When Zr2N2ClBr (Pmm2) (on the lattice of Ti2N2ClBr) is calculated with PBE+D3(BJ) (remark: without LO-TO splitting), the top zone-centre optical mode is 775 cm⁻¹.